Computed values

Compound  Symmetry  Case  Theory  Remark  Result
Ca2AgIn  #123  -  PBEsol  -  (ρλ)_c 13.07 10⁻¹⁶ Ω m²
Hf2SnAs3  #115  cell parameters taken from Hf2GeAs3  PBEsol  doubtful  (ρλ)_c 44.67 10⁻¹⁶ Ω m²
V2In  I4/mmm  +1.5% uniaxial strain along [001]  r2SCAN+rVV10  -  (ρλ)_c 53.01 10⁻¹⁶ Ω m²; E_strain 1.854 meV/atom; applied uniaxial stress (σ > 0 for tension) 2.467 GPa
LaCuSb  #194  -  r2SCAN  -  (ρλ)_c 22.20 10⁻¹⁶ Ω m²
BaLaCu2Sb2  #164  -  r2SCAN  doubtful  (ρλ)_c 2303 10⁻¹⁶ Ω m²
CaZn3Ga  I4mm  on the lattice of SrZn3Ga  PBEsol  -  (ρλ)_c 11.00 10⁻¹⁶ Ω m²
Ti2Si  #129  -  PBEsol  -  (ρλ)_c 16.70 10⁻¹⁶ Ω m²
CaAgGa3  I-4m2  -  r2SCAN  -  (ρλ)_c 12.11 10⁻¹⁶ Ω m²
Pd3AuInSn  #156  -  PBEsol  -  (ρλ)_c 10.86 10⁻¹⁶ Ω m²
NbV2C2  #166  -  r2SCAN  -  (ρλ)_c 9.922 10⁻¹⁶ Ω m²
MoRh3Zn2  #123  -  r2SCAN  -  (ρλ)_c 14.15 10⁻¹⁶ Ω m²
YAuCuSi2  #119  -  r2SCAN  -  (ρλ)_c 19.98 10⁻¹⁶ Ω m²
Ni2Ga2Al  #164  -  PBEsol  -  (ρλ)_c 15.29 10⁻¹⁶ Ω m²
LaRhZnGe2  #119  -  r2SCAN  -  (ρλ)_c 14.14 10⁻¹⁶ Ω m²
BaSrAuGa  #160  -  r2SCAN  doubtful  (ρλ)_c 41.89 10⁻¹⁶ Ω m²
YScIn  P4/nmm  -  r2SCAN  -  (ρλ)_c 37.57 10⁻¹⁶ Ω m²